Formula & Space group & System & Functional & Electronic band gap used (HSE06 hybrid functional, spin-orbit effects included) [eV] \\
\hline
huanzalaite (magnesium tungstate) & - & - & r2SCAN's bands fitted to HSE06's (with spin-orbit coupling) & 4.85 \\
Fe3Al2Si3 & P-1, no. 2 & - & r2SCAN's bands fitted to HSE06's (with spin-orbit coupling) & 1.00 \\
MgZn2S3 & Cmc2_1, no. 36 & - & r2SCAN's bands fitted to HSE06's (with spin-orbit coupling) & 3.81 \\
AgAlSeS & Cc, no. 9 & - & r2SCAN's bands fitted to HSE06's (with spin-orbit coupling) & 2.70 \\
aluminum monosulfide & R3m, no. 160 & - & r2SCAN's bands fitted to HSE06's (with spin-orbit coupling) & 2.38 \\
hexagonal zinc sulfide & - & - & r2SCAN's bands fitted to HSE06's (with spin-orbit coupling) & 3.47 \\
ordered Mg0.5Zn0.5Se & Pmn2_1, no. 31 & - & r2SCAN's bands fitted to HSE06's (with spin-orbit coupling) & 2.78 \\
rock salt indium nitride & Fm-3m, no. 225 & - & r2SCAN's bands fitted to HSE06's (with spin-orbit coupling) & 0.96 \\
Ag2BeGeO4 & I-4 & - & r2SCAN's bands fitted to HSE06's (with spin-orbit coupling) & 2.16 \\
bismuth oxyselenide & I4/mmm, no. 139 & - & r2SCAN's bands fitted to HSE06's (with spin-orbit coupling) & 0.82 \\
tetragonal thallium indium diselenide & I4/mcm, no. 140 & - & r2SCAN's bands fitted to HSE06's (with spin-orbit coupling) & 0.89 \\
ZnIn2SnP4 & I-4 & temperature: 600, bands: hse06, carriers: holes, doping: 19 & r2SCAN's bands fitted to HSE06's (with spin-orbit coupling) & 1.43 \\